Simulation summary

wurtzite AlN (P63mc), C migration by the vacancy mechanism, path: the lowest for long-range travel within one plane, on N's site, paired with a vacancy of N, charge 0 by DFT-PBEsol (remark: a rival form or path lies close; not checked against measurements) -> lowest principal value of the saddle's elastic dipole less the ground state's orientation average (positive if it expands the crystal) -0.9 eV, middle principal value of the saddle's elastic dipole less the ground state's orientation average (positive if it expands the crystal) 1.1 eV, highest principal value of the saddle's elastic dipole less the ground state's orientation average (positive if it expands the crystal) 16.9 eV
zircon-type HfSiO4, Cu diffusing interstitially, path: the lowest for long-range travel along one line, charge +2 by DFT-HSE06 (remark: the supercell may bias an open shell's anisotropy; not checked against measurements) -> lowest principal value of the saddle's elastic dipole less the ground state's orientation average (positive if it expands the crystal) -0.5 eV, middle principal value of the saddle's elastic dipole less the ground state's orientation average (positive if it expands the crystal) 1.6 eV, highest principal value of the saddle's elastic dipole less the ground state's orientation average (positive if it expands the crystal) 2.0 eV
HfZrO4 (Pc), Ar migration by the interstitial mechanism, an ordered alloy, path: the lowest for long-range travel along one line, charge 0 by DFT-r2SCAN (remark: depends on the cell's size; a rival form or path lies close; not checked against measurements) -> lowest principal value of the saddle's elastic dipole less the ground state's orientation average (positive if it expands the crystal) -14.3 eV, middle principal value of the saddle's elastic dipole less the ground state's orientation average (positive if it expands the crystal) 4.3 eV, highest principal value of the saddle's elastic dipole less the ground state's orientation average (positive if it expands the crystal) 9.6 eV
cubic C (Fd-3m), vanadium diffusing interstitially, path: the lowest for long-range travel, charge 0 by DFT-PBEsol (remark: a rival form or path lies close; the same calculation in r2SCAN missed its lab check) -> lowest principal value of the saddle's elastic dipole less the ground state's orientation average (positive if it expands the crystal) -42.5 eV, middle principal value of the saddle's elastic dipole less the ground state's orientation average (positive if it expands the crystal) 22.9 eV, highest principal value of the saddle's elastic dipole less the ground state's orientation average (positive if it expands the crystal) 22.9 eV
face-centered cubic Ag, diffusion of Ag-site Si via Ag vacancies, path: the lowest for long-range travel by DFT-PBEsol (remark: a rival form or path lies close; this method missed its lab check) -> lowest principal value of the saddle's elastic dipole less the ground state's orientation average (positive if it expands the crystal) 0.3 eV, middle principal value of the saddle's elastic dipole less the ground state's orientation average (positive if it expands the crystal) 1.9 eV, highest principal value of the saddle's elastic dipole less the ground state's orientation average (positive if it expands the crystal) 4.0 eV
monoclinic HfO2, Cu diffusing interstitially, path: the lowest for long-range travel within one plane, charge +1 by DFT-r2SCAN (remark: not checked against measurements) -> lowest principal value of the saddle's elastic dipole less the ground state's orientation average (positive if it expands the crystal) -2.1 eV, middle principal value of the saddle's elastic dipole less the ground state's orientation average (positive if it expands the crystal) 13.9 eV, highest principal value of the saddle's elastic dipole less the ground state's orientation average (positive if it expands the crystal) 17.7 eV
cubic NiSi2 (Fm-3m), diffusion of Si-site As via Si vacancies, path: the lowest for long-range travel by RPBE (remark: not checked against measurements) -> lowest principal value of the saddle's elastic dipole less the ground state's orientation average (positive if it expands the crystal) 0.4 eV, middle principal value of the saddle's elastic dipole less the ground state's orientation average (positive if it expands the crystal) 1.7 eV, highest principal value of the saddle's elastic dipole less the ground state's orientation average (positive if it expands the crystal) 4.6 eV
4H-SiC (P63mc), diffusion of Si-site Bi via Si vacancies, path: the lowest for long-range travel within one plane, charge +1 by DFT-r2SCAN (remark: a rival form or path lies close; the supercell may bias an open shell's anisotropy; not checked against measurements) -> lowest principal value of the saddle's elastic dipole less the ground state's orientation average (positive if it expands the crystal) 6.5 eV, middle principal value of the saddle's elastic dipole less the ground state's orientation average (positive if it expands the crystal) 9.2 eV, highest principal value of the saddle's elastic dipole less the ground state's orientation average (positive if it expands the crystal) 33.7 eV
rutile GeO2 (P42/mnm), As migration by the interstitial mechanism, path: the lowest for long-range travel along one line, charge +3 by DFT-PBEsol (remark: a rival form or path lies close; not checked against measurements) -> lowest principal value of the saddle's elastic dipole less the ground state's orientation average (positive if it expands the crystal) -17.3 eV, middle principal value of the saddle's elastic dipole less the ground state's orientation average (positive if it expands the crystal) -1.6 eV, highest principal value of the saddle's elastic dipole less the ground state's orientation average (positive if it expands the crystal) 12.2 eV
monoclinic ZnGaInO4 (P2/m), Ca diffusing interstitially, with its cations ordered, path: the lowest for long-range travel along one line, charge +2 by DFT-HSE06 (remark: a rival form or path lies close; not checked against measurements) -> lowest principal value of the saddle's elastic dipole less the ground state's orientation average (positive if it expands the crystal) -1.0 eV, middle principal value of the saddle's elastic dipole less the ground state's orientation average (positive if it expands the crystal) 0.8 eV, highest principal value of the saddle's elastic dipole less the ground state's orientation average (positive if it expands the crystal) 1.8 eV
fcc Au, diffusion of Au-site Pt via Au vacancies, path: the lowest for long-range travel by DFT-r2SCAN (remark: a rival form or path lies close; the same calculation in PBEsol missed its lab check) -> lowest principal value of the saddle's elastic dipole less the ground state's orientation average (positive if it expands the crystal) 0.5 eV, middle principal value of the saddle's elastic dipole less the ground state's orientation average (positive if it expands the crystal) 1.7 eV, highest principal value of the saddle's elastic dipole less the ground state's orientation average (positive if it expands the crystal) 7.1 eV
hcp Ru (P63/mmc), C migration by the interstitial mechanism, path: the lowest for long-range travel along one line by DFT-PBEsol (remark: a rival form or path lies close; this method missed its lab check) -> lowest principal value of the saddle's elastic dipole less the ground state's orientation average (positive if it expands the crystal) -10.4 eV, middle principal value of the saddle's elastic dipole less the ground state's orientation average (positive if it expands the crystal) 11.0 eV, highest principal value of the saddle's elastic dipole less the ground state's orientation average (positive if it expands the crystal) 11.0 eV